a shorted capacitor of wurtzite Al0.75Y0.25N (0001) between Mo(110) electrodes, 8 cation planes thick, ordered alloy with zigzag chains of the rarer cation, bcc Mo strained to fit the film, single domain, at the interface that the polarization points toward
functional: r2SCAN+rVV10
remark: not checked against measurements; the electrode is strained by up to 5.1%; an interface reacted; the film reconstructed here
interlayer spacing between the last cation layer of the film and the first electrode layer: 2.59 Å
electrode rumpling (first atomic layer): 0.53 Å
Q_Bader/A of the electrode's nearer half: -1.89 e/nm²
average atoms-in-molecules (AIM) charge q(N) of the film's outermost nitrogen: -2.21 e
height of the film's outermost N atom relative to its last cation plane: 1.35 Å

monoclinic HfO2 (space group P21/c), Si on Hf's site next to W on Hf's site, charge -2, spin 1, about C1 symmetry, nucleus: Si with 3 O at 1.67 to 1.70 Å, part of the defect, 3.66 Å from the atom with the most spin
functional: r2SCAN on HSE06 geometries
remark: may be spin-contaminated
atomic spin population (Voronoi partitioning): -0.594 electrons

cubic C (space group Fd-3m, no. 227), N(C)–Al(C) center, charge -1, spin 1/2, about Cs symmetry, nucleus: C with 4 C at 1.53 to 1.55 Å, 2.35 Å from the atom with the most spin, mean of 2 alike
functional: HSE
¹³C hyperfine tensor eigenvalue with the smallest absolute value: 36.9 MHz
principal ¹³C hyperfine coupling constant of intermediate magnitude: 37.1 MHz
¹³C hyperfine principal value Azz (largest in magnitude): 46.0 MHz
core polarisation term of the ¹³C isotropic HFCC: -2.07 MHz

splitting of surface-bound (CH₃)₃CNH₂ into surface-bound CH₃C(CH₂)(CH₃)NH₂ and H on the molybdenum (110) surface already carrying 2.3 cyclopentadienyl ligands per square nanometer, 1.75 nm² cell
functional: RPBE//rev-vdW-DF2
remark: any barrier to entering the layer is left out
TS energy vs. gas-phase reactant: 1.43 eV

SrZrO₃ (perovskite, 8 f.u. cell, 1 Ge in place of Zr), stress-free, space group P-1, pseudocubic axes a ≤ b ≤ c, single domain at 0 K and fixed strain
functional: r2SCAN+rVV10 with PBEsol's Born charges and ε∞
remark: this method missed its lab check
smallest principal component of the static permittivity tensor: 31.1
middle eigenvalue of ε_static: 31.5
maximum principal static relative permittivity: 51.0

solid C10H30O11Si8 (SMILES C[Si]1(C)O[Si]2(C)O[Si]3(C)O[Si](C)(C)O[Si]4(C)O[Si](C)(O2)O[Si](C)(O1)O[Si](C)(O3)O4), molecular crystal, space group Pnna, 8 formula units per primitive cell
functional: rev-vdW-DF2
mean Si-O bond length: 1.644 Å
mean Si-C bond length: 1.852 Å
shortest intermolecular C···H distance: 2.78 Å
shortest intermolecular Si···H distance: 3.20 Å
closest intermolecular H···H contact: 2.29 Å

amorphous indium gallium zinc oxide with an atomic ratio of In:Ga:Zn = 3:2:1, O atom (neighbours Ga at 1.82 Å (which has 4 O), Ga at 1.88 Å (5 O), In at 2.10 Å (5 O); 3.81 Å from the defect) at an O vacancy holding one H (charge -1; as H on metal; the missing O was bonded to 2 In, 1 Ga and 1 Zn; nearest metals Zn at 1.8 Å, Ga at 2.0 Å, In at 2.2 Å, In at 2.6 Å and In at 3.3 Å)
functional: LAK on r2SCAN geometries
remark: such values missed their lab check; a learned potential made the glass; it may ionize in a larger cell; metals trap two of the electrons, and in HSE06 such forms are almost never as stable as charge +1; includes a lasting rearrangement of the glass
¹⁷O quadrupolar coupling constant C_Q: 5.11 MHz
electric-field-gradient (EFG) asymmetry η: 0.28

gas-phase ion-pair formation e⁻ + ScCl2(NMe2) → ScCl2⁻ + NMe2⁺ (rearranged) + e⁻
functional: B2GP-PLYP-D3(BJ)//ωB97X-D3(BJ)
remark: not checked against measurements
reaction threshold energy from thermochemistry at 0 K: 8.22 eV